Task: estimate the optB88-vdW//rev-vdW-DF2 result for the reaction HCOOH* → COOH* + H* on Ru(0001) precovered with 1.3 chd per nm² (1.59 nm² cell, chd: 1,3-cyclohexadiene) (remark: the same calculation in rev-vdW-DF2 missed its lab check on clean surfaces' barriers; the search may have missed a lower arrangement of the layer; the clean surface's cell may differ in width).
Answer: E_TS(covered) − E_TS(clean), both relative to the gas phase -0.03 eV

Q: What does RPBE//rev-vdW-DF2 give for the SiH₄* → SiH₃* + H* step on Co/Si-terminated CoSi(100) carrying 2.6 preadsorbed acetylacetonate (acac) ligands per nm² (1.56 nm² cell, acac: acetylacetonate) (remark: the barrier may be too high, as the path starts above the reactants' lowest state; the clean surface's cell may differ in width; the clean surface's value is doubtful)?
A: The E_TS(covered) − E_TS(clean), both relative to the gas phase is 0.69 eV.